formula  symmetry  system  theory  lowest optical-branch frequency at the BZ center (negative for an imaginary mode) [1/cm]
cubic rubidium magnesium chloride  -  -1% biaxial strain in the (110) plane  PET-OMAD-S+D3(BJ) (machine-learned potential)  72.61
ordered In₀.₅Al₁.₅NAs  P3m1  -  PET-OMAD-S (machine-learned potential)  39.86